Simulation summary

FeCdGa5 (No. 40) (constrained to the FeAl5Cd lattice) was studied in DFT-LDA, where its density of states N(E) averaged over approximately EF ± 0.4 eV equals 0.404 states/eV per atom.
Within r²SCAN, Hg5Mg2Se7 (R-3m) is found to have a density of states N(E) averaged over approximately EF ± 0.4 eV of 0.346 states/eV per atom.
Within DFT-LDA, MnFe2Si (No. 123) (up-up-down spin configuration) is found to have a density of states N(E) averaged over approximately EF ± 0.4 eV of 0.952 states/eV per atom, a near-EF spin polarization of 20.21 %, a highest spin magnetic moment among all atomic sites of 2.391 Bohr magnetons and an E − E(FM start) of 84.53 meV per Mn atom.
Within SCAN+rVV10, Sc3UCo6Ge2 (No. 156) (+1% equibiaxial strain in (0001)) is found to have a density of states N(E) averaged over approximately EF ± 0.4 eV of 0.931 states/eV per atom.
Within r2SCAN+rVV10, Sn4S2OSe3Te2 (Pm) (+1.6% biaxial strain in the (001) plane) is found to have a density of states N(E) averaged over approximately EF ± 0.4 eV of 0.190 states/eV per atom, an energy difference ΔE with respect to the unstrained lattice of 4.246 meV/atom and a mean in-plane stress σ∥ (positive = tensile) of 1.746 GPa.
Within BEEF-vdW, Ti3MoCo2 (No. 164) is found to have a density of states N(E) averaged over approximately EF ± 0.4 eV of 0.662 states/eV per atom, a near-EF spin polarization of 10.57 % and a highest spin magnetic moment among all atomic sites of 0.503 Bohr magnetons.
NbMo3S3Se5 (P3m1) (at 1 GPa) was studied in DFT-LDA, where its density of states N(E) averaged over approximately EF ± 0.4 eV equals 0.234 states/eV per atom.
Within mTASK, Sc2PdPt (P4/mmm) is found to have a density of states N(E) averaged over approximately EF ± 0.4 eV of 0.485 states/eV per atom.
Ir2NiCuAl2 (No. 99) (-2.4% uniaxial strain parallel to [110]) was studied in GGA-PBEsol, where its density of states N(E) averaged over approximately EF ± 0.4 eV equals 0.553 states/eV per atom, its energy difference ΔE with respect to the unstrained lattice equals 7.093 meV/atom and its σ_uniaxial (tensile > 0) equals -7.144 GPa.
Within rev-vdW-DF2, TiMo2TaS8 (No. 187) (+0.8% uniaxial strain parallel to [1-100]) is found to have a density of states N(E) averaged over approximately EF ± 0.4 eV of 0.315 states/eV per atom, an energy difference ΔE with respect to the unstrained lattice of 0.537 meV/atom and a σ_uniaxial (tensile > 0) of 1.369 GPa.
BaMoAsO6 (P-31m) was studied in r²SCAN, where its density of states N(E) averaged over approximately EF ± 0.4 eV equals 0.197 states/eV per atom, its near-EF spin polarization equals 97.31 %, its highest spin magnetic moment among all atomic sites equals 0.887 Bohr magnetons and its energy relative to the ordered P312 structure equals 48.74 meV/atom.
Within vdW-DF2, C4N5S3 (No. 2) is found to have a density of states N(E) averaged over approximately EF ± 0.4 eV of 0.186 states/eV per atom.